{"compound": "clean Ru(0001) surface", "system": "surface Ru atom (bonded to 9 Ru, and to Ru of the adsorbate; level with the adsorbate-free surface's top heavy atom) beside intact adsorbed RuCp2, coverage 0.99 × 10¹⁴ cm⁻²", "method": "r2SCAN+rVV10", "remark": "partly dissociated, with a bond stretched by over 18%; at best metastable, as a reacted form is lower", "shortest bond length Ru-Ru [Å]": 2.57, "longest bond length Ru-Ru [Å]": 2.77, "bond length Ru-Ru (to the adsorbate) [Å]": 2.80}